{"formula": "8H-ZnS", "sg": "P63mc", "case": "+1.6% biaxial strain parallel to (11-20), zero out-of-plane strain", "xc": "r2SCAN+D4", "average ε∞": 5.422, "direction-averaged n(0)": 2.329, "expt.": "unstrained ZnS (phase not stated): refractive index 2.356 (Ag-activated); unstrained ZnS (sphalerite, F-43m): electronic permittivity 5.2"}
{"formula": "tetragonal ScRh2Cu intermetallic", "sg": "P4/mmm", "xc": "GGA-PBEsol", "directionally averaged resistivity–mean free path product [10⁻¹⁶ Ω m²]": 7.012, "bulk resistivity × MFP, basal plane [10⁻¹⁶ Ω m²]": 6.202, "ρλ along the c-axis [10⁻¹⁶ Ω m²]": 9.489, "Poisson's ratio νH in the Hill approximation": 0.326, "longitudinal acoustic velocity (polycrystalline average) [km s⁻¹]": 5.470, "S-wave velocity of the polycrystalline material [km s⁻¹]": 2.778}
{"formula": "hexagonal Cu3Sn intermetallic", "sg": "P63/mmc", "case": "+2.25% shear deformation between [1-100] and [11-20]", "xc": "GGA-PBEsol", "density of states within about 0.2 eV of the Fermi energy [states/eV per atom]": 0.283, "strain energy [meV/atom]": 0.336, "shear stress [GPa]": 0.450}
{"formula": "tetragonal Nb2WMo2 intermetallic", "sg": "I4/mmm", "xc": "GGA-PBEsol", "K0 [GPa]": 248}